DFT results

At the r2SCAN+rVV10 level, the bismuth indium sulfide Bi$_{4}$InS$_{7}$ (space group No. 8) shows an unscreened plasma frequency of 2.12 eV, an rms electron group velocity at E$_{F}$ of 3.38 ×10⁵ m/s, a ρ$_{0}$ × λ of 39.4 ×10⁻¹⁶ Ω m², a minimum unscreened plasma frequency of 1.57 eV, a largest principal plasma frequency of 2.47 eV and a ρλ along the most favorable axis of 30.1 ×10⁻¹⁶ Ω m².
At the r2SCAN+rVV10 level, the cesium mercury bromide CsHgBr$_{3}$ (space group No. 221) shows an unscreened plasma frequency of 1.40 eV, an rms electron group velocity at E$_{F}$ of 3.82 ×10⁵ m/s and a ρ$_{0}$ × λ of 127 ×10⁻¹⁶ Ω m².
According to DFT (r2SCAN), Y$_{3}$CSe$_{2}$ (space group No. 70) has an unscreened plasma frequency of 3.07 eV, an rms electron group velocity at E$_{F}$ of 5.34 ×10⁵ m/s, a ρ$_{0}$ × λ of 29.8 ×10⁻¹⁶ Ω m², a minimum unscreened plasma frequency of 2.79 eV, a largest principal plasma frequency of 3.26 eV and a ρλ along the most favorable axis of 26.3 ×10⁻¹⁶ Ω m².
According to DFT (r2SCAN), the rhodium indium antimonide Rh$_{3}$In$_{2}$Sb (space group No. 63) has an unscreened plasma frequency of 4.23 eV, an rms electron group velocity at E$_{F}$ of 6.40 ×10⁵ m/s, a ρ$_{0}$ × λ of 18.3 ×10⁻¹⁶ Ω m², a minimum unscreened plasma frequency of 2.98 eV, a largest principal plasma frequency of 4.76 eV and a ρλ along the most favorable axis of 14.6 ×10⁻¹⁶ Ω m².
According to DFT (r2SCAN), the actinium rhenium hydride AcReH$_{9}$ (space group No. 194) has an unscreened plasma frequency of 2.03 eV, an rms electron group velocity at E$_{F}$ of 3.35 ×10⁵ m/s, a ρ$_{0}$ × λ of 40.6 ×10⁻¹⁶ Ω m², a minimum unscreened plasma frequency of 0.75 eV, a largest principal plasma frequency of 3.35 eV and a ρλ along the most favorable axis of 14.9 ×10⁻¹⁶ Ω m².
According to DFT (r2SCAN), Zr2GeAs (space group R-3m) has an unscreened plasma frequency of 4.89 eV, an rms electron group velocity at E$_{F}$ of 6.68 ×10⁵ m/s, a ρ$_{0}$ × λ of 14.2 ×10⁻¹⁶ Ω m², a minimum unscreened plasma frequency of 4.88 eV, a largest principal plasma frequency of 4.90 eV and a ρλ along the most favorable axis of 14.2 ×10⁻¹⁶ Ω m².
At the DFT (r2SCAN) level, Sr2Ir3PtSn4 (space group P-4m2) shows an unscreened plasma frequency of 3.21 eV, an rms electron group velocity at E$_{F}$ of 3.59 ×10⁵ m/s, a ρ$_{0}$ × λ of 19.0 ×10⁻¹⁶ Ω m², a minimum unscreened plasma frequency of 1.98 eV, a largest principal plasma frequency of 3.67 eV and a ρλ along the most favorable axis of 14.8 ×10⁻¹⁶ Ω m².
At the DFT (r2SCAN) level, the yttrium platinum antimonide Y$_{3}$Pt$_{12}$Sb (space group No. 123) shows an unscreened plasma frequency of 2.97 eV, an rms electron group velocity at E$_{F}$ of 3.34 ×10⁵ m/s, a ρ$_{0}$ × λ of 21.4 ×10⁻¹⁶ Ω m², a minimum unscreened plasma frequency of 2.42 eV, a largest principal plasma frequency of 3.21 eV and a ρλ along the most favorable axis of 19.1 ×10⁻¹⁶ Ω m².